## Sc2SbSe [Pmmn]
DFT-r2SCAN results
plasma frequency anisotropy ωp,mid/ωp,max along the principal axes: 0.77
solar absorptance of a flat surface: 62 %
T_vis (daylight, 10 nm thick film): 40 %
negative of the ratio of the real to the imaginary part of the permittivity at 633 nm: 0.00
reflectivity R(λ = 633 nm): 35 %
reflectance contrast between polarisations at 633 nm: 1 points

## Zr2NiP [P21/m]
DFT-r2SCAN results
plasma frequency anisotropy ωp,mid/ωp,max along the principal axes: 0.66
solar absorptance of a flat surface: 49 %
T_vis (daylight, 10 nm thick film): 32 %
negative of the ratio of the real to the imaginary part of the permittivity at 633 nm: 0.00
reflectivity R(λ = 633 nm): 46 %
reflectance contrast between polarisations at 633 nm: 5 points

## lanthanum zinc telluride (La4ZnTe3) [R-3m]
DFT-r2SCAN results
plasma frequency anisotropy ωp,mid/ωp,max along the principal axes: 0.98
solar absorptance of a flat surface: 52 %
T_vis (daylight, 10 nm thick film): 67 %
negative of the ratio of the real to the imaginary part of the permittivity at 633 nm: 0.19
reflectivity R(λ = 633 nm): 34 %
reflectance contrast between polarisations at 633 nm: 3 points

## scandium oxide (Sc4O) [Cmce]
r²SCAN+rVV10 results
plasma frequency anisotropy ωp,mid/ωp,max along the principal axes: 0.86
solar absorptance of a flat surface: 51 %
T_vis (daylight, 10 nm thick film): 34 %
negative of the ratio of the real to the imaginary part of the permittivity at 633 nm: 0.00
reflectivity R(λ = 633 nm): 49 %
reflectance contrast between polarisations at 633 nm: 6 points

## Ti4SiN3 [P63/mmc]
DFT-r2SCAN results
plasma frequency anisotropy ωp,mid/ωp,max along the principal axes: 1
solar absorptance of a flat surface: 35 %
T_vis (daylight, 10 nm thick film): 23 %
negative of the ratio of the real to the imaginary part of the permittivity at 633 nm: 0.469
reflectivity R(λ = 633 nm): 68 %
reflectance contrast between polarisations at 633 nm: 12 points

## intermetallic CoCu3Al6 [P3m1]
DFT-r2SCAN results
plasma frequency anisotropy ωp,mid/ωp,max along the principal axes: 1
solar absorptance of a flat surface: 45 %
T_vis (daylight, 10 nm thick film): 19.8 %
negative of the ratio of the real to the imaginary part of the permittivity at 555 nm: 0.00
reflectivity R(λ = 555 nm): 49 %
reflectance contrast between polarisations at 555 nm: 2 points

## intermetallic Ho2Hg [Pnma]
DFT-r2SCAN results
plasma frequency anisotropy ωp,mid/ωp,max along the principal axes: 0.93
solar absorptance of a flat surface: 45 %
negative of the ratio of the real to the imaginary part of the permittivity at 1550 nm: 0.00
reflectivity R(λ = 1550 nm): 59 %
reflectance contrast between polarisations at 1550 nm: 5 points

## iron rhodium silicide (Fe6RhSi) [P4/mmm]
DFT-r2SCAN results
plasma frequency anisotropy ωp,mid/ωp,max along the principal axes: 0.92
solar absorptance of a flat surface: 36 %
T_vis (daylight, 10 nm thick film): 21 %
negative of the ratio of the real to the imaginary part of the permittivity at 633 nm: 0.31
reflectivity R(λ = 633 nm): 63 %
reflectance contrast between polarisations at 633 nm: 2 points

## zirconium tantalum nitride (Zr3TaN2) [Cmcm]
DFT-r2SCAN results
plasma frequency anisotropy ωp,mid/ωp,max along the principal axes: 0.62
solar absorptance of a flat surface: 47 %
T_vis (daylight, 10 nm thick film): 27 %
negative of the ratio of the real to the imaginary part of the permittivity at 633 nm: 0.00
reflectivity R(λ = 633 nm): 44 %
reflectance contrast between polarisations at 633 nm: 6 points

## tantalum germanide (TaGe) [Pnma]
DFT-r2SCAN results
plasma frequency anisotropy ωp,mid/ωp,max along the principal axes: 0.92
solar absorptance of a flat surface: 45 %
T_vis (daylight, 10 nm thick film): 20 %
negative of the ratio of the real to the imaginary part of the permittivity at 633 nm: 0.00
reflectivity R(λ = 633 nm): 51 %
reflectance contrast between polarisations at 633 nm: 4 points

## Ru3Sn7 [Im-3m]
DFT-r2SCAN results
plasma frequency anisotropy ωp,mid/ωp,max along the principal axes: 1
solar absorptance of a flat surface: 49 %
T_vis (daylight, 200 nm thick film): 0.00 %
negative of the ratio of the real to the imaginary part of the permittivity at 555 nm: 0.00
reflectivity R(λ = 555 nm): 46 %
reflectance contrast between polarisations at 555 nm: 0 points

## intermetallic LaAl [Cmcm]
DFT-r2SCAN results
plasma frequency anisotropy ωp,mid/ωp,max along the principal axes: 0.86
solar absorptance of a flat surface: 37 %
T_vis (daylight, 10 nm thick film): 17 %
negative of the ratio of the real to the imaginary part of the permittivity at 633 nm: 0.12
reflectivity R(λ = 633 nm): 61 %
reflectance contrast between polarisations at 633 nm: 3 points

## tantalum tungsten silicide (TaWSi4) [P4/mmm]
DFT-r2SCAN results
plasma frequency anisotropy ωp,mid/ωp,max along the principal axes: 1
solar absorptance of a flat surface: 52 %
T_vis (daylight, 200 nm thick film): 0.00 %
negative of the ratio of the real to the imaginary part of the permittivity at 555 nm: 0.00
reflectivity R(λ = 555 nm): 48 %
reflectance contrast between polarisations at 555 nm: 12 points

## intermetallic Hf2Ta2Al3 [P6/mmm]
DFT-r2SCAN results
plasma frequency anisotropy ωp,mid/ωp,max along the principal axes: 1
solar absorptance of a flat surface: 38 %
T_vis (daylight, 200 nm thick film): 0.00 %
negative of the ratio of the real to the imaginary part of the permittivity at 555 nm: 0.18
reflectivity R(λ = 555 nm): 62 %
reflectance contrast between polarisations at 555 nm: 1 points

## Sc2TiIr5B2 [P4/mbm]
r²SCAN+rVV10 results
plasma frequency anisotropy ωp,mid/ωp,max along the principal axes: 0.15
solar absorptance of a flat surface: 47 %
T_vis (daylight, 10 nm thick film): 19 %
negative of the ratio of the real to the imaginary part of the permittivity at 633 nm: 0.00
reflectivity R(λ = 633 nm): 50 %
reflectance contrast between polarisations at 633 nm: 4 points

## manganese germanide (Mn5Ge) [Cmmm]
DFT-r2SCAN results
plasma frequency anisotropy ωp,mid/ωp,max along the principal axes: 0.95
solar absorptance of a flat surface: 45 %
T_vis (daylight, 10 nm thick film): 25.1 %
negative of the ratio of the real to the imaginary part of the permittivity at 555 nm: 0.00
reflectivity R(λ = 555 nm): 49 %
reflectance contrast between polarisations at 555 nm: 4 points

## Dy3Al4 [Immm]
DFT-r2SCAN results
plasma frequency anisotropy ωp,mid/ωp,max along the principal axes: 0.67
solar absorptance of a flat surface: 46 %
T_vis (daylight, 200 nm thick film): 0.00 %
negative of the ratio of the real to the imaginary part of the permittivity at 555 nm: 0.00
reflectivity R(λ = 555 nm): 48 %
reflectance contrast between polarisations at 555 nm: 8 points

## calcium aluminum germanide (Ca2Al3Ge) [R-3m]
DFT-r2SCAN results
plasma frequency anisotropy ωp,mid/ωp,max along the principal axes: 1
solar absorptance of a flat surface: 36 %
T_vis (daylight, 10 nm thick film): 23 %
negative of the ratio of the real to the imaginary part of the permittivity at 532 nm: 0.33
reflectivity R(λ = 532 nm): 59 %
reflectance contrast between polarisations at 532 nm: 8 points

## HoIrSi3 [I4mm]
DFT-r2SCAN results
plasma frequency anisotropy ωp,mid/ωp,max along the principal axes: 1
solar absorptance of a flat surface: 44 %
T_vis (daylight, 200 nm thick film): 0.00 %
negative of the ratio of the real to the imaginary part of the permittivity at 555 nm: 0.00
reflectivity R(λ = 555 nm): 54 %
reflectance contrast between polarisations at 555 nm: 15 points

## nickel zinc carbide (Ni6Zn2C) [P4/mmm]
DFT-r2SCAN results
plasma frequency anisotropy ωp,mid/ωp,max along the principal axes: 1
solar absorptance of a flat surface: 36 %
T_vis (daylight, 10 nm thick film): 29 %
negative of the ratio of the real to the imaginary part of the permittivity at 633 nm: 0.39
reflectivity R(λ = 633 nm): 61 %
reflectance contrast between polarisations at 633 nm: 15 points

## Sc5SbTe4 [R-3m]
DFT-r2SCAN results
plasma frequency anisotropy ωp,mid/ωp,max along the principal axes: 1
solar absorptance of a flat surface: 60 %
T_vis (daylight, 10 nm thick film): 56 %
negative of the ratio of the real to the imaginary part of the permittivity at 633 nm: 0.00
reflectivity R(λ = 633 nm): 33 %
reflectance contrast between polarisations at 633 nm: 1 points

## palladium indium telluride (Pd2InTe) [P21/c]
DFT-r2SCAN results
plasma frequency anisotropy ωp,mid/ωp,max along the principal axes: 0.64
solar absorptance of a flat surface: 44 %
T_vis (daylight, 10 nm thick film): 27 %
negative of the ratio of the real to the imaginary part of the permittivity at 633 nm: 0.00
reflectivity R(λ = 633 nm): 54 %
reflectance contrast between polarisations at 633 nm: 15 points

## yttrium tantalum boride (YTaB4) [Pbam]
DFT-r2SCAN results
plasma frequency anisotropy ωp,mid/ωp,max along the principal axes: 0.71
solar absorptance of a flat surface: 52 %
T_vis (daylight, 10 nm thick film): 27 %
negative of the ratio of the real to the imaginary part of the permittivity at 633 nm: 0.00
reflectivity R(λ = 633 nm): 45 %
reflectance contrast between polarisations at 633 nm: 1 points

## intermetallic Hf2NbTc3 [P4/mmm]
r²SCAN+rVV10 results
plasma frequency anisotropy ωp,mid/ωp,max along the principal axes: 1
solar absorptance of a flat surface: 40 %
T_vis (daylight, 10 nm thick film): 21 %
negative of the ratio of the real to the imaginary part of the permittivity at 633 nm: 0.00
reflectivity R(λ = 633 nm): 45 %
reflectance contrast between polarisations at 633 nm: 0 points